Formula  Symmetry  Method  Shear elastic modulus [GPa]  Elastic modulus [GPa]
Zr₂Tl intermetallic  I4/mcm, #140  r²SCAN  45  118
protactinium platinum silicide PaPtSi  I4₁md, #109  r²SCAN  52.3  142